DFT results

[PET-OMAD-S (machine-learned potential)] ZnTiN2 (I-42d): formation energy per atom = -0.98 eV/atom
[PBEsol+D3(BJ)] BaLi2AlS4 (I222) (remark: doubtful: it includes the strain energy of another functional's geometry): formation energy per atom = -1.41 eV/atom
[r2SCAN] LiScC (F-43m): formation energy per atom = -0.42 eV/atom
[r2SCAN] AgHg2BTe4 (No. 82): formation energy per atom = -0.02 eV/atom